Calculated properties

Formula; Symmetry; System; Functional; Remark; Result
Fe4CoSi; -; (101)-cut slab, film thickness ~11 Å, plane indexed on the ordered lattice, Os replacing the outermost Fe atoms; AM05; -; work function 4.71 eV
ZnPS3; -; neutral S vacancy (site 2 of 3) in a sheet, 30-atom cell; r2SCAN+D3(BJ)-ATM; doubtful; ionisation energy 6.64 eV
BaCu6SeTe6; P2; substitutional I impurity at the Te site (site 2 of 4), 1 out of 12; r²SCAN; -; theoretical E_gap (HOMO-LUMO) 0.000 eV
Ca2Ni3P4; P-4m2; neutral P vacancy defect (3-fold site), relative to the pure elements, supercell of 36 atoms; HSE; doubtful: it includes the strain energy of another functional's geometry; E_f 1.77 eV
Ag15In4Bi; P4/mmm; neutral Ag vacancy defect (site 3 of 6), relative to the pure elements, supercell of 40 atoms; GGA-PBEsol; -; E_f 0.71 eV
K2Li2TiS4; P1; -; MACE-MPA-0+D3(BJ) (machine-learned potential); -; Debye temperature from elastic wave velocities 280.1 K
CaRhGe2; C2/m; Ru substituting for Rh, 1 in 8; SevenNet-0 (machine-learned potential); -; substitutional energy 0.79 eV
SrCuCo2F8; Cmmm; -; PET-OMat-S (machine-learned potential); -; atomic volume 14.0 Å3/atom